First-principles data

formula	case	method	remark	initial-state Si 2p core-level shift (CLS) in binding energy vs. pristine bulk, mean over 3 atoms 3.0 Å from the defect centre [eV]	initial-state Si 2p core-level shift (CLS) in binding energy vs. pristine bulk, mean over 3 atoms 3.3 Å from the defect centre [eV]	initial-state Si 2p core-level shift (CLS) in binding energy vs. pristine bulk, mean over 5 atoms 4.0 Å from the defect centre [eV]	initial-state Si 2p core-level shift (CLS) in binding energy vs. pristine bulk, mean over 2 atoms 4.1 Å from the defect centre [eV]	initial-state Si 2p core-level shift (CLS) in binding energy vs. pristine bulk, mean over 3 atoms 4.8 Å from the defect centre [eV]
Si	substitutional germanium next to substitutional bismuth, net charge +1 e	r2SCAN meta-GGA	such values missed their lab check; one k-point can split like atoms by about 0.3 eV; the frozen core may make Si's shifts 10 to 20% too large	0.37	0.58	0.29	0.31	0.20